r2SCAN meta-GGA run on Ag2CuF4 in Cmce, +1% biaxial strain in the (001) plane finished: hole mass (harmonic mean over directions) = 1.748 m_e, largest spin moment on one atom = 0.716 μB, energy relative to the unstrained cell = 0.587 meV/atom, mean in-plane stress, positive in tension = 0.725 GPa
DFT (PBEsol) run on ordered Cs₀.₅Rb₀.₅Ag₃Te₂ in C2/m, #12, under uniaxial strain of -0.8% in the [001] direction (remark: doubtful: the result may have an error that comes from the set-up or the analysis) finished: hole mass (harmonic mean over directions) = 0.463 m_e